Calculated properties

P-3m1 La2O3(0001) on Pbam Ca2SnO4(010)
functional: r2SCAN+rVV10 with HSE06 band edges
valence-band edge of La$_2$O$_3$ above that of Ca$_2$SnO$_4$: 0.188 eV
conduction-band edge of La$_2$O$_3$ above that of Ca$_2$SnO$_4$: 0.987 eV

Na$_3$CuTa$_4$O$_{12}$ (space group #6), (120) face
functional: r2SCAN
specific surface energy: 1.11 J/m^2

cubic CdSe(110) on a tetragonal CdZnTe$_2$(112) [zincblende (110)] substrate
functional: r2SCAN+rVV10
interfacial work of separation: 0.869 J/m^2
minimum interfacial distance: 2.46 Å
interface dipole: -0.0155 eV

P42/mnm GeO2(100) on Immm CsO(010)
functional: r2SCAN+rVV10
interfacial work of separation: 0.621 J/m^2
minimum interfacial distance: 2.98 Å
interface dipole: 3.12 eV

tetragonal CuGaSe$_2$(110) on half-Heusler YNiSb(110)
functional: r2SCAN+rVV10 with HSE06 band edges
valence-band edge of CuGaSe$_2$ above that of YNiSb: -0.588 eV
conduction-band edge of CuGaSe$_2$ above that of YNiSb: 0.375 eV

orthorhombic ZrSi(010) contact to rock-salt MgO(100)
functional: r2SCAN+rVV10 with HSE06 band edges
remark: this method failed a lab check: a barrier's change between two metals on one substrate
barrier height Φ$_{Bn}$: 3.66 eV
barrier height Φ$_{Bp}$: 3.04 eV

I4/mcm Mo2B(001) on Fd-3m Si(110), fit 2
functional: r2SCAN+rVV10
remark: this method failed a lab check: work of separation
interfacial work of separation: 4.52 J/m^2

PbY$_2$SnTa$_2$O$_{12}$ (space group #13)
functional: DD-RSH-CAM with spin-orbit coupling
calculated E$_g$: 3.64 eV

Zr$_9$O$_{10}$ (space group #38)
functional: r2SCAN
decomposition energy ΔE$_d$ (compound minus competing phases): 39 meV/atom

NbW9 (space group R-3m)
functional: r2SCAN
magnetic moment: 0.00 Bohr magnetons per atom

Fm-3m Al(111) on Cmce Bi2TeO6(111)
functional: r2SCAN+rVV10 with HSE06 band edges
remark: this method failed a lab check: a barrier's change between two metals on one substrate
barrier height Φ$_{Bn}$: 0.315 eV
barrier height Φ$_{Bp}$: 2.65 eV

Nb$_2$BS MAX phase
functional: r2SCAN
energy liberated by reaction with solid Al: 0.52 eV per Al atom
relative mass increase Δm/m$_0$ for the first Al uptake step: 8.8 %

Zr/Ge(001) Schottky junction
functional: r2SCAN
specific interfacial energy: -2.04 J/m^2

cubic NaF(100) on tetragonal Ba$_2$ZnN$_2$(001)
functional: r2SCAN+rVV10 with HSE06 band edges
valence-band edge of NaF above that of Ba$_2$ZnN$_2$: -6.43 eV
conduction-band edge of NaF above that of Ba$_2$ZnN$_2$: 1.23 eV

cubic InSb(100) on cubic PbTe(100)
functional: r2SCAN+rVV10 with HSE06 band edges
valence-band edge of InSb above that of PbTe: 0.503 eV
conduction-band edge of InSb above that of PbTe: 0.334 eV

Ta(110)/Al-ended Ti$_3$AlC$_2$(0001) interface
functional: r2SCAN+rVV10
interfacial work of separation: 4.11 J/m^2
effective work of adhesion min(W$_{sep}$, 2γ_metal): 4.11 J/m^2
Young–Dupré contact angle: 64.1 °
separation between the metal and substrate slabs: 2.28 Å